Computed values

compound, system, functional, remark, energy relative to AbA Bc stacking [meV per unit cell], interlayer gap Δz between the interfacial atomic planes [Å]
a bilayer of boron phosphide on WSSe (S-W-Se from the bottom) in AbA Ca stacking, "sites lettered from the bottom, anions in capitals, strained to a common lattice", optB86b-vdW, not checked against measurements; sensitive to the choice of valence shells, 46.38, 3.667